{"formula": "gaseous Rh(SiH3)(cod)", "case": "cod: 1,5-cyclooctadiene", "xc": "ωB97X-D3(BJ)", "permanent dipole moment [D]": 4.22}
{"formula": "gaseous Fe(NO)2", "case": "name: dinitrosyliron", "xc": "ωB97M-V without VV10//ωB97X-D3(BJ)", "remark": "spin-contaminated", "total dipole moment [D]": 0.00}
{"formula": "gaseous AsCl2I", "xc": "PBE0-D3(BJ)", "total dipole moment [D]": 1.32, "E(HOMO) [eV]": -7.97, "calculated ΔE_HOMO-LUMO [eV]": 5.43, "zero-point correction [kJ/mol]": 8.6, "S°_298 [J/(mol K)]": 355, "harmonic vibrational frequency of the most intense IR band [1/cm]": 389}
{"formula": "gaseous Mg(acac)2(CO)", "case": "acac: acetylacetonato", "xc": "PBE0-D3(BJ)", "total dipole moment [D]": 0.42, "E(HOMO) [eV]": -6.60, "calculated ΔE_HOMO-LUMO [eV]": 5.36, "zero-point correction [kJ/mol]": 610.2, "S°_298 [J/(mol K)]": 635, "harmonic vibrational frequency of the most intense IR band [1/cm]": 1653}
{"formula": "gaseous Rh(Me-amd)(C2H4)2", "case": "name: (N,N'-dimethylacetamidinato)bis(ethylene)rhodium", "xc": "ωB97M-V without VV10//ωB97X-D3(BJ)", "total dipole moment [D]": 2.36}
{"formula": "gaseous Zn(tBu)Cl", "xc": "PBE0-D3(BJ)", "total dipole moment [D]": 2.78, "E(HOMO) [eV]": -7.36, "calculated ΔE_HOMO-LUMO [eV]": 6.64, "zero-point correction [kJ/mol]": 320.0, "S°_298 [J/(mol K)]": 373, "harmonic vibrational frequency of the most intense IR band [1/cm]": 2999}
{"formula": "gaseous RhH(C2H4)(CH3O)Cp", "xc": "ωB97X-D3(BJ)", "permanent dipole moment [D]": 3.35}
{"formula": "gaseous LuEt3", "xc": "PBE0-D3(BJ)", "total dipole moment [D]": 2.59, "E(HOMO) [eV]": -5.78, "calculated ΔE_HOMO-LUMO [eV]": 4.93, "zero-point correction [kJ/mol]": 489.2, "S°_298 [J/(mol K)]": 473, "harmonic vibrational frequency of the most intense IR band [1/cm]": 2628}
{"formula": "gaseous Pt(SiH2CH3)(CH3)2Cp", "xc": "ωB97X-D3(BJ)", "permanent dipole moment [D]": 1.79}
{"formula": "gaseous MnCp(CO)2(CNMe)", "case": "CNMe: methyl isocyanide", "xc": "PBE0-D3(BJ)", "total dipole moment [D]": 4.39, "E(HOMO) [eV]": -5.95, "calculated ΔE_HOMO-LUMO [eV]": 5.56, "zero-point correction [kJ/mol]": 397.1, "S°_298 [J/(mol K)]": 484, "harmonic vibrational frequency of the most intense IR band [1/cm]": 2253}
{"formula": "gaseous Si(NHtBu)4", "xc": "PBE0-D3(BJ)", "total dipole moment [D]": 0.01, "E(HOMO) [eV]": -6.09, "calculated ΔE_HOMO-LUMO [eV]": 5.79, "zero-point correction [kJ/mol]": 1458.3, "S°_298 [J/(mol K)]": 739, "harmonic vibrational frequency of the most intense IR band [1/cm]": 1268}
{"formula": "gaseous PtOCl2(CO)", "xc": "ωB97X-D3(BJ)", "permanent dipole moment [D]": 4.76}